First-principles data

crystal	functional	result
O/Rh(111) after exposure to 300 L of O2 at 600 K	kinetic Monte Carlo on r2SCAN (VASP)	O adatom coverage 0.53 ML
a Σ5(310) grain boundary in Cu, second form	r2SCAN (our DFT code, on a learned potential's structure, mesh ang: 28, transmission mesh ang: 130)	specific resistance 0.206 fΩ m²
Σ27(115) CSL boundary in rhodium with an interstitial B atom in void 1	r2SCAN	E_seg per defect -1.17 eV; interfacial energy of the grain boundary 0.41 J/m²; GB excess volume 0.503 Å
B substituting for Si in plane 5 (site 4, 4 Si neighbors) at the a-Ti0.33Si0.67/Si interface, sample 4	r2SCAN (our DFT code, unrelaxed)	segregation energy ΔE_seg vs. bulk -0.03 eV; ΔΦBn 1.06 eV
oxygen on a monolayer of Pd on Ru(0001), after 3 L of O2 at 350 K	BEEF-vdW (VASP)	E_ads of the last O atoms -0.62 eV; average E_ads of O -0.61 eV
atomic oxygen on the Co monolayer supported on Ni(111) at a strain of +1%	RPA (VASP, k points: 20)	O chemisorption energy at 1/4 ML -2.59 eV
As substituting for Si on the film side of the interface between Si and amorphous Ti0.50Si0.50 (sample 6, site 11, coordinated by 5 Ti and 2 Si)	r2SCAN (VASP, relaxed, cutoff ev: 420, datasets: semicore)	segregation energy ΔE_seg vs. bulk -0.18 eV; ΔΦBn -0.001 eV; ΔV on dopant incorporation 1.90 Å³
O/Ni(111) after exposure to 3 L of O2 at 350 K	PET-MAD (a learned potential)	E_ads of the last O atoms -2.45 eV; average E_ads of O -3.15 eV
atomic oxygen on the Os monolayer supported on Au(111) at a strain of -3%	r2SCAN (our DFT code)	O chemisorption energy at 1/4 ML -3.89 eV
O* on strained Ir(111) (ε = -1.3%)	BEEF-vdW (VASP, free layers: 2, k points: 12, layers: 4, spin orbit: False)	O chemisorption energy at 1/4 ML -1.45 eV; perpendicular O vibrational frequency at 1/4 ML 487 cm⁻¹
GeH2 insertion into H3Si-SiHCl2	CCSD(T) at the basis limit	E(TS) − E(separated reactants) for insertion 13.21 kJ/mol; reaction energy ΔE -186.51 kJ/mol
a Σ3(111) grain boundary in Mo with S in hole 1	r2SCAN	E_seg per defect -2.58 eV; interfacial energy of the grain boundary -0.33 J/m²; GB excess volume 0.936 Å